Within DFT (LDA), cubic LaN (space group Fm-3m) (keeping the PrN lattice) is found to have a DOS(E_F) of 0.272 states/eV per atom and an average v_F of 3.588 10⁵ m/s.
Within PW91, orthorhombic ordered PtGe0.5Si0.5 (space group Pmn21) ((010)-plane biaxial strain: +2%, cell clamped out of plane) is found to have a DOS(E_F) of 0.246 states/eV per atom.
Within DFT-PBE, rhombohedral Fe2Co2PdPtMnNi (space group R3m) (at p = 6 GPa) is found to have a DOS(E_F) of 1.206 states/eV per atom, an electron spin polarization in an energy window around E_F of -62.60 % and a maximum local spin moment of 3.245 Bohr magnetons.
Within DFT-r2SCAN, LiAuSb (space group F-43m) (+3% uniaxial strain along [110]) is found to have a DOS(E_F) of 0.411 states/eV per atom, an average v_F of 8.125 10⁵ m/s, an E_strain of 1.874 meV/atom and a σ_uniaxial (tensile > 0) of 1.112 GPa.